Within LDA, a neutral C vacancy in Y2CI2 (space group P-3m1) (45-atom cell, from the pure elements) (remark: doubtful: it includes the strain energy of another functional's geometry) is found to have a defect formation energy of 0.49 eV.
The point defect Fe_{Bi} (9-fold site) in Bi3La7N2 (space group I4/mmm) (1 of 6 replaced) was studied in PBEsol, where its substitution energy equals 3.57 eV.
InSb3Se2Te4 (space group Pm) was studied in rev-vdW-DF2, where its volume equals 30.5 Å³/atom.
Within PBEsol, a (10-10) thin film of Ba2S3Y (film thickness ~14 Å, plane indexed on the ordered lattice, Ca replacing the outermost Ba atoms) is found to have a density of states within about 0.2 eV of the Fermi level of 0.380 states/eV per atom.
The (010) surface of Cd3SeTe2 (space group Cc) (20.2 Å film) was studied in r²SCAN+SOC (remark: doubtful: it includes the strain energy of another functional's geometry), where its surface energy equals 0.31 J/m2.
Within HSE06, FePt2 (space group I4_1/amd) is found to have a density of states within about 0.4 eV of the Fermi level of 0.376 states/eV per atom, a spin polarisation near the Fermi level of -24.36 % and a largest spin moment on one atom of 3.582 μB.
CdGa6N2P5 (space group Imm2) (two solute atoms near each other) was studied in HSE06 (remark: doubtful: the moment doesn't fit the electron count, so bands are partly filled on this k-mesh), where its calculated gap between filled and empty levels equals 0.000 eV, its net spin moment of the cell equals 0.667 μB and its largest spin moment on one atom equals 0.092 μB.
Within PBEsol, the point defect Sn_{Sb} in ordered LaAs0.5Sb0.5 (space group R-3m) (1 of 7 replaced) is found to have a density of states within about 0.4 eV of the Fermi level of 0.344 states/eV per atom.
The point defect Bi_{Te} (site 3 of 7) in HgSeTe7Zn7 (space group Pm) (1 of 14 replaced) was studied in mBJ (remark: doubtful), where its calculated widest gap near the Fermi level equals 1.071 eV.
Within r2SCAN, a (100) slab of AgCu (space group P4/nmm) (5.7 Å thick) is found to have a density of states within about 0.2 eV of the Fermi level of 0.308 states/eV per atom.
Within HSE06, the point defect Co_{Cu} in wurtz-stannite Cu2MgSe4Si (1 of 8 replaced) is found to have a substitution energy of 0.04 eV.
Within HSE03, a (110) thin film of F6K2NaZn (thickness ~9 Å, Br replacing the outermost F atoms) (remark: doubtful) is found to have a work function of 6.49 eV.